The band of the Si-O stretch of O bonded to Hf and Si (mixed with the Hf-O stretch of O bonded to Hf and Si; one mode per cell) at the reacting site before the step Hf-O-H* + Zr(NMe2)4 → Hf-O-Zr(NMe2)3* + HNMe2 (earlier: HfCl4 binds at O-H and loses Cl as HCl, then H2O replaces the grafted group's Cl with OH, releasing HCl (three times)) on (101) surface of α-cristobalite SiO2 with 4.9 Q³ silanols/nm² (1.6 nm² cell) was studied in DFT (PBEsol) (remark: not checked against measurements; rough, from few k-points), where its infrared intensity (per cell, summed over both in-plane directions) equals 34 km/mol.